First-principles data

At the DFT-PBE level, Mg5Cd (P-62m) (remark: doubtful: it includes the strain energy of another functional's geometry) shows an enthalpy of mixing ΔH_mix with respect to pure P63/mmc cadmium and P63/mmc magnesium of -44.65 meV/atom.